MgGa(CN2)2(OH) (P1) / r2SCANh / computed band gap: 4.1 eV
SbScTe₃ (R3m) / HSE06 / computed band gap: 0.6 eV
HgInSbTe (I2₁2₁2₁) / HSE06 (remark: without spin-orbit coupling) / computed band gap: 0.2 eV
Fe₂HNi (I4mm) / r2SCAN / computed band gap: 0.0 eV
CaN₂OW (P3₂) / HSE06 / computed band gap: 2.2 eV
NiO₈Pd₃ (R3̄m) / r2SCANh / computed band gap: 2.5 eV
BiCaGaO₆Ti (Pc) / r2SCANh / computed band gap: 3.5 eV
AgBa₉Cd₄Sb₉ (Pmc2₁) / HSE06 / computed band gap: 0.5 eV
O₈PbSn₃ (Immm) / G0W0 with spin-orbit coupling / computed band gap: 2.2 eV
Hg₃Se₁₆W₈ (P3̄m1) / HSE06 with spin-orbit coupling / computed band gap: 1.6 eV
GeSe₂ (P4₂/nmc) / HSE06 / computed band gap: 1.1 eV [experiment: GeSe2 (amorphous): optical gap = 2.24 eV (298 K, approximate)]
CoMn₂Pd (Fm3̄m) / r2SCAN / computed band gap: 0.0 eV